## reaction Ru(EtCp)* → Ru(cyclo[C(CHCH3)CHCHCHCH])* + H* on Ru(10-11)
optB88-vdW//rev-vdW-DF2 results
remark: the same calculation in rev-vdW-DF2 missed its lab check
forward activation barrier from the adsorbed reactant: 0.69 eV